First-principles data

HSE06 gives the point defect W_Hf in hafnia [Pca2₁, No. 29] (charge +1, spin 1/2, about C1 symmetry, nucleus: O with 1 W at 2.01 Å and 3 Hf at 2.15 to 2.36 Å, 2.01 Å from the atom with the most spin) (remark: the electron may be partly the host's own) an isotropic ¹⁷O hyperfine coupling a of 2.06 MHz, an axial ¹⁷O hyperfine coupling b (A∥ = a + 2b) of -4.22 MHz, a quadrupole coupling eQVzz/h of ¹⁷O of -2.85 MHz, a field-gradient asymmetry η of 0.78, a net spin on the atom (in its Voronoi cell) of 0.025 electrons and a net p spin on the atom (in its PAW sphere) of 0.002 electrons.

r2SCAN-D4/SMD//B3LYP-D4 with no outer waters and a literature proton hydration energy predicts that the reaction [Ge(C₂H₄NO₂)₂(OH)₂] + H₂O ⇌ [Ge(C₂H₄NO₂)₂(OH)₃]⁻ + H⁺ in aqueous solution (ligand, in any protonation state: glycinate) (remark: the same calculation in ωB97M-V/SMD missed its lab check; the method's mean absolute error on like measurements is 4.0 log units) has a pKa at 25 °C of 12.8.